| Compound | Space group | Functional | Mass per unit volume [g/cc] | Mean NN distance [Å] | Lattice parameter a [Å] | c-axis lattice parameter [Å] | Sb-site bond length averaged over the 4 nearest neighbours [Å] |
|---|---|---|---|---|---|---|---|
| rhombohedral B2SbAs | R3m, No. 160 | r²SCAN | 5.682 | 2.131 | 3.560 | 34.88 | 2.226 |